formula, symmetry, method, result
pyrochlore Ti₂Sm₂O₇, -, r2SCAN, Sm 5d electron count per atom (filled states) 1.2; centre of gravity of the occupied Sm 5d states with respect to the top of the valence band -2.83 eV; Ti 3d electron count per atom (filled states) 1.9; centre of gravity of the occupied Ti 3d states with respect to the top of the valence band -3.00 eV; O 2p electron count per atom (filled states) 4.9; centre of gravity of the occupied O 2p states with respect to the top of the valence band -2.10 eV
Mg2Ir5ZnP2, P4/mbm, r2SCAN, Ir 5d electron count per atom (filled states) 8.2; barycentre of the filled part of the Ir 5d band referenced to the Fermi energy -3.35 eV; Zn 3d electron count per atom (filled states) 9.9; barycentre of the filled part of the Zn 3d band referenced to the Fermi energy -7.52 eV; P 3p electron count per atom (filled states) 3.5; barycentre of the filled part of the P 3p band referenced to the Fermi energy -6.79 eV
triclinic C₆H₂O₂N₂Cl₂, P1̄, r²SCAN+rVV10, C 2p electron count per atom (filled states) 2.4; centre of gravity of the occupied C 2p states with respect to the top of the valence band -5.38 eV; H 1s electron count per atom (filled states) 0.6; centre of gravity of the occupied H 1s states with respect to the top of the valence band -5.83 eV; O 2p electron count per atom (filled states) 3.9; centre of gravity of the occupied O 2p states with respect to the top of the valence band -4.98 eV
monoclinic GaCaLiP₂, C2/m, r2SCAN, Ga 4s electron count per atom (filled states) 1.0; centre of gravity of the occupied Ga 4s states with respect to the top of the valence band -7.47 eV; Ga 4p electron count per atom (filled states) 2.0; P 3p electron count per atom (filled states) 4.4; centre of gravity of the occupied P 3p states with respect to the top of the valence band -2.24 eV
Fe2RhAu, P4/mmm, r2SCAN, Fe 3d electron count per atom (filled states) 6.5; barycentre of the filled part of the Fe 3d band referenced to the Fermi energy -3.15 eV; Rh 4d electron count per atom (filled states) 8.5; barycentre of the filled part of the Rh 4d band referenced to the Fermi energy -2.53 eV; Au 5d electron count per atom (filled states) 9.6; barycentre of the filled part of the Au 5d band referenced to the Fermi energy -5.43 eV
orthorhombic AuY₄C₂, Cmcm, r2SCAN, Y 4d electron count per atom (filled states) 1.9; Au 5d electron count per atom (filled states) 9.6; barycentre of the filled part of the Au 5d band referenced to the Fermi energy -5.04 eV; C 2p electron count per atom (filled states) 3.4; barycentre of the filled part of the C 2p band referenced to the Fermi energy -1.49 eV
Sn7SBr12, R-3, r²SCAN+rVV10, Sn 5s electron count per atom (filled states) 2.0; centre of gravity of the occupied Sn 5s states with respect to the top of the valence band -5.49 eV; Sn 5p electron count per atom (filled states) 1.5; S 3p electron count per atom (filled states) 4.7; centre of gravity of the occupied S 3p states with respect to the top of the valence band -2.88 eV; Br 4p electron count per atom (filled states) 5.3
trigonal GaFeMoC, P3̄m1, r2SCAN, Ga 4p electron count per atom (filled states) 2.2; barycentre of the filled part of the Ga 4p band referenced to the Fermi energy -4.04 eV; C 2p electron count per atom (filled states) 3.2; barycentre of the filled part of the C 2p band referenced to the Fermi energy -5.69 eV
monoclinic CoK₃F₆, C2/m, r²SCAN+U, K 3p electron count per atom (filled states) 6.0; centre of gravity of the occupied K 3p states with respect to the top of the valence band -10.31 eV; Co 3d electron count per atom (filled states) 6.6; centre of gravity of the occupied Co 3d states with respect to the top of the valence band -4.19 eV; F 2p electron count per atom (filled states) 5.7; centre of gravity of the occupied F 2p states with respect to the top of the valence band -1.83 eV
ScIn2F5, C2/c, r2SCAN, Sc 3d electron count per atom (filled states) 1.0; centre of gravity of the occupied Sc 3d states with respect to the top of the valence band -5.75 eV; In 5s electron count per atom (filled states) 1.7; centre of gravity of the occupied In 5s states with respect to the top of the valence band -2.10 eV; In 5p electron count per atom (filled states) 0.6; centre of gravity of the occupied In 5p states with respect to the top of the valence band -3.84 eV
tetragonal AcPbKCl₆, P4₂nm, r²SCAN+rVV10, K 3p electron count per atom (filled states) 6.0; centre of gravity of the occupied K 3p states with respect to the top of the valence band -11.19 eV; Pb 6s electron count per atom (filled states) 2.0; centre of gravity of the occupied Pb 6s states with respect to the top of the valence band -5.47 eV; Pb 6p electron count per atom (filled states) 1.2; Ac 6d electron count per atom (filled states) 1.5
monoclinic HgPbRb₂O₄, C2, r2SCAN, Rb 4p electron count per atom (filled states) 6.0; centre of gravity of the occupied Rb 4p states with respect to the top of the valence band -9.50 eV; Pb 6s electron count per atom (filled states) 1.0; centre of gravity of the occupied Pb 6s states with respect to the top of the valence band -6.60 eV; Pb 6p electron count per atom (filled states) 1.0; centre of gravity of the occupied Pb 6p states with respect to the top of the valence band -2.57 eV
tetragonal BiSn₂Au₄Sb, I4/mmm, r2SCAN, Sb 5p electron count per atom (filled states) 3.4; barycentre of the filled part of the Sb 5p band referenced to the Fermi energy -3.43 eV
monoclinic C₅H₄MnN₂O₅, P2₁, r²SCAN+rVV10, N 2p electron count per atom (filled states) 3.5; centre of gravity of the occupied N 2p states with respect to the top of the valence band -6.30 eV; H 1s electron count per atom (filled states) 0.5; centre of gravity of the occupied H 1s states with respect to the top of the valence band -8.86 eV
trigonal Ta₃TiGe₂C₂, P3m1, r2SCAN, Ge 4p electron count per atom (filled states) 2.9; barycentre of the filled part of the Ge 4p band referenced to the Fermi energy -3.52 eV; C 2p electron count per atom (filled states) 3.3; barycentre of the filled part of the C 2p band referenced to the Fermi energy -4.82 eV
BaNiSn3, Pmn21, r2SCAN, Sn 5p electron count per atom (filled states) 2.9; barycentre of the filled part of the Sn 5p band referenced to the Fermi energy -2.46 eV
C18H28N2O2, P-1, r²SCAN+rVV10, C 2p electron count per atom (filled states) 2.9; centre of gravity of the occupied C 2p states with respect to the top of the valence band -5.51 eV; H 1s electron count per atom (filled states) 0.7; centre of gravity of the occupied H 1s states with respect to the top of the valence band -5.83 eV; O 2p electron count per atom (filled states) 4.7; centre of gravity of the occupied O 2p states with respect to the top of the valence band -5.07 eV
monoclinic Sb₂O₂S, P2₁/m, r²SCAN+rVV10, S 3p electron count per atom (filled states) 4.5; centre of gravity of the occupied S 3p states with respect to the top of the valence band -2.03 eV
HfNiRhPt, Pmmm, r2SCAN, Pt 5d electron count per atom (filled states) 8.9; barycentre of the filled part of the Pt 5d band referenced to the Fermi energy -3.93 eV
orthorhombic NaK₂RbBr₄, Cmcm, r²SCAN+rVV10, Rb 4p electron count per atom (filled states) 6.0; centre of gravity of the occupied Rb 4p states with respect to the top of the valence band -9.19 eV; K 3p electron count per atom (filled states) 6.0; centre of gravity of the occupied K 3p states with respect to the top of the valence band -11.55 eV; Br 4p electron count per atom (filled states) 5.8; centre of gravity of the occupied Br 4p states with respect to the top of the valence band -0.72 eV
orthorhombic C₁₈H₁₅Br₂Sb, Fdd2, r²SCAN+rVV10, C 2p electron count per atom (filled states) 3.1; Sb 5s electron count per atom (filled states) 1.3; centre of gravity of the occupied Sb 5s states with respect to the top of the valence band -9.62 eV; Sb 5p electron count per atom (filled states) 2.3; H 1s electron count per atom (filled states) 0.7; centre of gravity of the occupied H 1s states with respect to the top of the valence band -5.23 eV
YScTe3, P21/m, r²SCAN+rVV10, Y 4d electron count per atom (filled states) 1.9; Sc 3d electron count per atom (filled states) 1.7; Te 5s electron count per atom (filled states) 1.8; centre of gravity of the occupied Te 5s states with respect to the top of the valence band -10.68 eV; Te 5p electron count per atom (filled states) 4.6; centre of gravity of the occupied Te 5p states with respect to the top of the valence band -2.24 eV
monoclinic CdHgTe₂, Cm, r²SCAN+rVV10, Te 5p electron count per atom (filled states) 5.0; centre of gravity of the occupied Te 5p states with respect to the top of the valence band -2.23 eV
rhombohedral Cu₂TeS, R3m, r2SCAN, S 3p electron count per atom (filled states) 4.9; barycentre of the filled part of the S 3p band referenced to the Fermi energy -3.60 eV
tetragonal SnGaAgS₄, I4̄, r²SCAN+rVV10, Ag 4d electron count per atom (filled states) 9.8; centre of gravity of the occupied Ag 4d states with respect to the top of the valence band -2.50 eV; Ga 4s electron count per atom (filled states) 1.0; centre of gravity of the occupied Ga 4s states with respect to the top of the valence band -7.73 eV; Ga 4p electron count per atom (filled states) 1.7; Sn 5s electron count per atom (filled states) 1.2
trigonal TiNaRbBr₆, P312, r²SCAN+rVV10, Rb 4p electron count per atom (filled states) 6.0; centre of gravity of the occupied Rb 4p states with respect to the top of the valence band -9.08 eV; Ti 3d electron count per atom (filled states) 2.5; Br 4p electron count per atom (filled states) 5.5; centre of gravity of the occupied Br 4p states with respect to the top of the valence band -1.26 eV
tetragonal InPd₅P, P4/mmm, r2SCAN, Pd 4d electron count per atom (filled states) 9.2; barycentre of the filled part of the Pd 4d band referenced to the Fermi energy -3.22 eV; In 5s electron count per atom (filled states) 1.2; barycentre of the filled part of the In 5s band referenced to the Fermi energy -6.16 eV; In 5p electron count per atom (filled states) 2.0; barycentre of the filled part of the In 5p band referenced to the Fermi energy -3.82 eV
monoclinic C₁₄H₁₀Cl₄, P2₁, r²SCAN+rVV10, C 2p electron count per atom (filled states) 3.1; H 1s electron count per atom (filled states) 0.7; centre of gravity of the occupied H 1s states with respect to the top of the valence band -5.55 eV; Cl 3p electron count per atom (filled states) 5.1; centre of gravity of the occupied Cl 3p states with respect to the top of the valence band -2.89 eV
monoclinic Pt₂Ba₆HI₃, C2/m, r²SCAN+rVV10, I 5p electron count per atom (filled states) 5.7; barycentre of the filled part of the I 5p band referenced to the Fermi energy -4.85 eV
orthorhombic Al₂Cu₃Ni, Cmmm, r2SCAN, Ni 3d electron count per atom (filled states) 9.0; barycentre of the filled part of the Ni 3d band referenced to the Fermi energy -1.89 eV; Cu 3d electron count per atom (filled states) 9.7; barycentre of the filled part of the Cu 3d band referenced to the Fermi energy -3.67 eV; Al 3p electron count per atom (filled states) 2.6; barycentre of the filled part of the Al 3p band referenced to the Fermi energy -4.33 eV
orthorhombic Ga₄Sc₂La, Immm, r2SCAN, Ga 4s electron count per atom (filled states) 1.1; barycentre of the filled part of the Ga 4s band referenced to the Fermi energy -6.48 eV; Ga 4p electron count per atom (filled states) 2.4; barycentre of the filled part of the Ga 4p band referenced to the Fermi energy -2.24 eV
Ge5F12, P21/c, r²SCAN+rVV10, Ge 4s electron count per atom (filled states) 1.5; centre of gravity of the occupied Ge 4s states with respect to the top of the valence band -4.03 eV; Ge 4p electron count per atom (filled states) 0.9; centre of gravity of the occupied Ge 4p states with respect to the top of the valence band -3.89 eV; F 2p electron count per atom (filled states) 5.6; centre of gravity of the occupied F 2p states with respect to the top of the valence band -3.97 eV